Calculations on calcium fluoride [P4/mmm, tetragonal] with DFT-r2SCAN (remark: doubtful: it includes the strain energy of another functional's geometry) yield a formation energy per atom of -4.01 eV atom⁻¹. Experimentally, CaF2 (Fm-3m) has a formation enthalpy of -1228 kJ/mol, or -4.2425 eV/atom (298 K).
With DFT-PBEsol, we obtain for an ultrathin sheet of germanium monosulfide a unit-cell parameter a of 3.736 Å, a ⟨dNN⟩ of 2.375 Å and a thickness excluding van der Waals radii of 2.420 Å.
Calculations on ordered Sc0.5Al0.5N [P4/mmm, tetragonal] with r2SCANh yield a theoretical energy band gap of 1.84 eV.
With DFT-PBE, we obtain for MgCo6Si6 [P6/mmm, hexagonal] (with the lattice vectors of MgCo6Ge6) a density of electronic states g(E) within roughly 0.4 eV on either side of the Fermi level of 0.557 states/eV per atom.
Calculations on Ta5Ni [Cmmm, orthorhombic] (at a pressure of 7.5 GPa) with DFT-PBE yield a cell volume per atom of 16.5 Å3/atom.
Calculations on Ba2BiTaO6 [R-3] (+2.4% biaxial strain in the (10-10) plane) with PET-OMAD-S+D3(BJ) (machine-learned potential) (remark: doubtful: the cells may differ in a second way, such as a distortion that only some of them made, so their differences needn't come from the stated change) yield a cell volume per atom of 15.5 Å3/atom.
Calculations on GaB5As6 [Pmm2, orthorhombic] (-2% strain applied along the [001] axis) with DFT-r2SCAN yield a theoretical direct gap Eg,dir of 0.601 eV.
Calculations on cubic lead titanate [Pm-3m, cubic] with mBJ yield a theoretical direct gap Eg,dir of 2.184 eV.